With MACE-MPA-0 (machine-learned potential), we obtain for rhombohedral Sc₃In₃TiSe₈ (space group R3̄m, rhombohedral) (remark: without LO-TO splitting) a highest zone-center phonon of 263 cm-1.
Calculations on rhombohedral AlB₄P₅ (space group R3m, rhombohedral) with PET-MAD-S 1.6 (machine-learned potential) (remark: without LO-TO splitting) yield a highest zone-center phonon of 785 cm-1.
With GGA-PBEsol, we obtain for tetragonal Rb₄WO₅ (space group I4, tetragonal) (remark: without LO-TO splitting) a highest zone-center phonon of 818 cm-1.
With r²SCAN, we obtain for trigonal Y₂S₂Te (space group P3̄m1, trigonal) (remark: without LO-TO splitting) a highest zone-center phonon of 288 cm-1.
With SevenNet-0 (machine-learned potential), we obtain for cubic TiBiO₃ (space group Pm3̄m, cubic) (remark: without LO-TO splitting) a highest zone-center phonon of 513 cm-1.
With GGA-PBEsol, we obtain for tetragonal Mn₂GeIn (space group P4/mmm, tetragonal) (remark: without LO-TO splitting) a highest zone-center phonon of 232 cm-1.
Calculations on ZnSnBi2 (space group P4/mmm) with PET-OMat-S (machine-learned potential) (remark: without LO-TO splitting) yield a highest zone-center phonon of 78 cm-1.
Calculations on HfTi5Ga2O2 (space group Amm2) with MACE-MPA-0 (machine-learned potential) (remark: without LO-TO splitting) yield a highest zone-center phonon of 428 cm-1.
With rVV10, we obtain for triclinic C₃S₈ (space group P1̄, triclinic) (at p = 2 GPa) (remark: without LO-TO splitting) a highest zone-center phonon of 1401 cm-1.
Calculations on tetragonal Pb₄GeSe₂Te₃ (space group I4mm, tetragonal) with GGA-PBEsol (remark: without LO-TO splitting) yield a highest zone-center phonon of 136 cm-1.
Calculations on monoclinic CrNb₄ (space group C2/m, monoclinic) with GGA-PBEsol (remark: without LO-TO splitting) yield a highest zone-center phonon of 225 cm-1.
Calculations on monoclinic Sr₂NiPdTe₄ (space group C2/m, monoclinic) with PET-OMat-S (machine-learned potential) (remark: without LO-TO splitting) yield a highest zone-center phonon of 230 cm-1.